DFT results

rev-vdW-DF2 gives Cu<sub>3</sub>AgBr<sub>2</sub>Cl<sub>6</sub> in Cm a near-Fermi-level density of states (DOS, window half-width ≈ 0.4 eV) of 0.513 states/eV per atom, a spin polarization near the Fermi level of -12.85 %, a highest spin magnetic moment among all atomic sites of 0.459 μ_B and a ΔE<sub>mix</sub> vs. Pm Ag<sub>2</sub>BrCl<sub>3</sub> and Pm Cu<sub>2</sub>BrCl<sub>3</sub> of 0.797 meV per atom.
BEEF-vdW gives Al replacing B in Mn<sub>2</sub>Co<sub>21</sub>B<sub>6</sub> in Fm-3m (1 in 6) a near-Fermi-level density of states (DOS, window half-width ≈ 0.4 eV) of 1.163 states/eV per atom, a spin polarization near the Fermi level of -42.37 %, a M<sub>tot</sub> per cell of 30.35 μ_B and a highest spin magnetic moment among all atomic sites of 3.140 μ_B.
DFT-PBEsol predicts that CoCuAl<sub>3</sub> in R3m has a near-Fermi-level density of states (DOS, window half-width ≈ 0.4 eV) of 0.715 states/eV per atom, a spin polarization near the Fermi level of -29.17 % and a highest spin magnetic moment among all atomic sites of 0.896 μ_B.
rev-vdW-DF2 gives Zn replacing Fe in HfFeAl<sub>5</sub> in P4/mmm (1 in 4) a near-Fermi-level density of states (DOS, window half-width ≈ 0.4 eV) of 0.386 states/eV per atom.
DFT (r2SCAN) predicts that Zn replacing Ir in A15 Nb<sub>3</sub>Ir (1 in 8) has a near-Fermi-level density of states (DOS, window half-width ≈ 0.4 eV) of 0.723 states/eV per atom.
HISS gives PdNi2Si2 in P4/mbm a near-Fermi-level density of states (DOS, window half-width ≈ 0.4 eV) of 0.104 states/eV per atom.
optB88-vdW predicts that P substituting for Se in Pd5Se2 in P-1 (1 in 8) has a near-Fermi-level density of states (DOS, window half-width ≈ 0.4 eV) of 0.606 states/eV per atom.
DFT-PBEsol predicts that a neutral vacant Ti site (site 2 of 2) in Ti<sub>4</sub>C<sub>2</sub>AsSe in P-6m2 (32-atom cell) has a near-Fermi-level density of states (DOS, window half-width ≈ 0.4 eV) of 0.468 states/eV per atom.